Computed values

With HSE06, we obtain for Reᵢ in diamond cubic Si (charge 0, spin 1/2, about D2 symmetry, nucleus: Si with 4 Si at 2.35 to 2.36 Å, 4.5 Å from the atom with the most spin, mean of 4 alike, the higher in isotropic coupling's size of 2 such) (remark: sensitive to the k-mesh) a net spin on the atom (in its Voronoi cell) of 0.007 electrons, a net s spin on the atom (in its PAW sphere) of 0.003 electrons and a net p spin on the atom (in its PAW sphere) of 0.002 electrons.